Simulation summary

Q: What does ωB97M-V/C-PCM//B3LYP-D4 give for the wet-etch step in which HCl in water breaks the In-O bond of the In2O3 cluster model InF2(H2O)-OIn(OH)2(H2O) (+3 explicit H2O, 1 M etchant in already associated form, alternative to the lowest route found, entering ligand binds the metal first) (remark: this method missed its lab check; the metal has fewer neighbors than in many solids, so may react far more easily than its film; the metal may hold too few waters; ωB97M-V's barriers on metals are below measured ones; forms with a further bridge, which can be much lower, were left out)?
A: The activation free energy at 25 °C (largest rise from the reactants or any earlier minimum) is 83.0 kJ/mol.

Q: What does RPBE//rev-vdW-DF2 give for the reaction RhO(MeCp)* → Rh(MeCp)* + O* on Rh(211)?
A: The activation barrier relative to the adsorbed reactant is 0.07 eV.

Q: What does RPBE//rev-vdW-DF2 give for splitting of chemisorbed WBr5 into adsorbed WBr4 and a bromine adatom on Si-terminated WSi2(112) with the tetragonal structure (remark: this method puts whole depositions too far uphill; the surface itself rearranges)?
A: The reaction energy for separately adsorbed reactants and products is -0.63 eV.

Q: What does transition-state theory on r2SCAN+rVV10 give for the reaction C2H3O2* → CH3* + CO2 at a full inhibitor layer of acetic acid (bound by AcOH → C2H3O2* + ½ H2; 7.4 per nm²) on bare W(110) (1.48 nm² cell) (remark: this method missed its lab check on layers' densities and losses; a higher saddle may lie on the way; faster ways of decomposing weren't searched; the loss may only thin the layer; with estimated vibrations)?
A: The log₁₀ of the net reaction rate per surface site (s⁻¹) at 150 °C, side reactions ignored is -24.9, the log₁₀ of the net reaction rate per surface site (s⁻¹) at 250 °C, side reactions ignored is -17.6, the log₁₀ of the net reaction rate per surface site (s⁻¹) at 350 °C, side reactions ignored is -12.7 and the log₁₀ of the net reaction rate per surface site (s⁻¹) at 450 °C, side reactions ignored is -9.1.

Task: estimate the RPBE//r2SCAN+rVV10 result for the reaction C (second layer) + Si (top layer) → C (top layer) + Si (second layer) (direct exchange between the top two layers; the two bonded atoms swap places directly, with no adatom or vacancy to help) on bare Si(001)-(2×1) surface, biaxial strain −1.5% (lateral cell area of 2.29 nm²) (remark: not checked against measurements; a bare dimer is flat rather than buckled in some state).
Answer: energy barrier 2.29 eV and barrier for the reverse reaction 2.44 eV

Q: What does PBEsol on rescaled r2SCAN geometries give for an extra F atom in amorphous Ta4N5 (mean over cells, without zero-point energy) (remark: not checked against measurements; an unconverged hop may be higher; for H in metallic glasses such barriers are mostly above the measured ones; a learned potential made the glass)?
A: The activation energy for permeation per atom relative to F2 gas is -1.12 eV.

Q: What does RPBE//rev-vdW-DF2 give for the fragmentation of surface-bound SiClOH into surface-bound OH and SiCl on the silicon-terminated (10-11) face of MoSi2 in its hexagonal form (remark: not checked against measurements)?
A: The reaction energy for separately adsorbed reactants and products is -0.22 eV.

Q: What does RPBE on rescaled rev-vdW-DF2 geometries give for As substituting for one Si atom in the outermost atomic layer of Si-terminated NiSi2(111) (remark: the same calculation in rev-vdW-DF2 missed its lab check on pure metals)?
A: The substitutional impurity formation energy (μ_As set by gaseous AsH3 minus 3/2 H2, μ_Si by bulk solid Si) is -0.63 eV and the segregation energy ΔE_seg referenced to a like site 4.6 Å beneath the surface (negative values favour this site) is -1.09 eV.

Q: What does B2GP-PLYP-D3(BJ)//ωB97X-D3(BJ) give for the gas-phase dissociative electron attachment e⁻ + Pd(allyl)(NH2) → Pd(NH2)⁻ + allyl (remark: not checked against measurements)?
A: The E_th (thermochemical, 0 K) is 1.67 eV.

Q: What does r2SCAN on r2SCAN+rVV10 geometries give for a Cl atom (in Cl3HMo; bonded to Mo; accepting 2 H bonds from O; one of 3 alike) of the adsorbed product of the step O-MoCl4* + AlHMe2 → O-MoHCl3* + AlMe2Cl (earlier: MoCl5 binds at O-H and loses Cl as HCl) on α-cristobalite SiO2(101) with 4.9 Q³ silanols/nm² (adsorbed at a surface density of 0.61 × 10¹⁴ per cm²) (remark: the product may have lower forms)?
A: The ground-state Bader charge of Cl is -0.53 e, the Bader charge of Cl with the core hole (hole charge included) is 0.08 e, the Bader electrons gained by the adsorbate upon core-hole creation (overestimates the charge transfer) is 0.18 and the full span of initial-state Cl 2p3/2 XPS shifts within the set of like atoms (highest − lowest) is 0.06 eV.

Task: estimate the transition-state theory on optB88-vdW//r2SCAN+rVV10 result for the reaction RuO4 → RuO3* + O* on clean Ru(0001) (cell footprint 1.01 nm², gas pressure set to 10 Pa) (remark: r2SCAN+rVV10 missed its lab check on sticking probabilities; a higher saddle may lie on the way; a lower, reacted state exists; its electronic state is in doubt; other bonds change too; the path was followed in a higher electronic state).
Answer: log10 of the rate constant of the reverse reaction in s⁻¹ at 250 °C 9.6

Task: estimate the r2SCAN-D4//ωB97X-D3(BJ) result for the gas-phase dissociative ionization e⁻ + Ru(OAc)2 → Ru(OAc) + OAc⁺ (rearranged) + 2 e⁻ (remark: not checked against measurements).
Answer: E_th (thermochemical, 0 K) 12.49 eV

Q: What does DFT-r2SCAN give for P42/nmc tetragonal HfO2, Cd on 3.12% of cation sites, compensating O vacancies on 1.56% of O sites (zero external stress, random alloy modelled by one Hf31CdO63 SQS) (remark: not checked against measurements; the tetragonal cell is distorted, and is tetragonal only on average; the cell is held, and may deform if free; the atoms moved further after the cell was relaxed, which leaves some stress)?
A: The mean high-frequency relative permittivity is 4.69.

Q: What does harmonic transition-state theory on rev-vdW-DF2 give for the reaction CH2NH2* → CHNH2* + H* on Si-terminated PtSi(011) (axes b < a < c) (remark: this method missed its lab check on barriers)?
A: The log10 k_f(200 °C) in s⁻¹ is 3.8, the log10 k_f(300 °C) in s⁻¹ is 5.5, the log10 k_f(400 °C) in s⁻¹ is 6.8 and the common logarithm of the rate constant of the back reaction in s⁻¹ per site, at 300 °C and unit coverages is 4.8.

Q: What does DFT-r2SCAN give for an O atom (bonded to 1 In and 2 Ga; 3.39 Å from the defect) at an O vacancy (charge +2; the missing O was bonded to 2 Ga and 1 Zn; nearest metals Zn at 2.3 Å, Ga at 2.5 Å, Ga at 2.7 Å, In at 3.3 Å and Ga at 3.8 Å) in low-density amorphous structure of InGaZnO4 at 5.24 grams per cubic centimetre (remark: such values missed their lab check; a learned potential made the glass; includes a lasting rearrangement of the glass)?
A: The ¹⁷O quadrupole coupling constant (C_Q) is 3.71 MHz and the EFG asymmetry parameter η is 0.79.

Task: estimate the HSE06 on r2SCAN geometries result for an O atom (bonded to 3 In; 3.15 Å from the defect) at an O vacancy holding two H (charge +2; as one H on metal and a hydroxyl; the missing O was bonded to 4 In; nearest metals In at 2.0 Å, In at 2.3 Å, In at 2.4 Å, In at 3.0 Å and In at 3.7 Å) in In2O3 in the amorphous phase (remark: such values missed their lab check; a learned potential made the glass).
Answer: ¹⁷O quadrupole coupling constant (C_Q) 4.67 MHz